When the (010) surface of KSb2 in C2/m (6.3 Å film) is calculated with PBE+D3(BJ) (remark: doubtful: it includes the strain energy of another functional's geometry), the surface energy is 0.42 J/m2.
We ran DFT-PBEsol on In6CuAg(110) surface in C2/m (3.9 Å film) and found that its surface energy is 0.59 J/m2.
We ran PW91 on CsCl-type AgLi(110) surface in Pm-3m (6.7 Å film) (remark: doubtful: it includes the strain energy of another functional's geometry) and found that its surface energy is 0.65 J/m2.
When the (001) surface of GeSiO4 in P21 (7.0 Å film) is calculated with PW91 (remark: doubtful: it includes the strain energy of another functional's geometry), the surface energy is 1.46 J/m2.
When AlAg(0001) surface in R-3m (9.0 Å film) is calculated with EAM (force field), the surface energy is 0.81 J/m2.
We ran SevenNet-0+D3(BJ) (machine-learned potential) on the (11-20) surface of ScCuS2 in P3m1 (3.8 Å film) and found that its surface energy is 0.79 J/m2.
We ran DFT (LDA) on nickel diantimonide(001) surface in Pnnm (7.8 Å film) and found that its surface energy is 1.26 J/m2.
We ran DFT-r2SCAN on alpha-cristobalite germanium dioxide(001) surface in P4_12_12 (7.2 Å film) and found that its surface energy is 1.68 J/m2.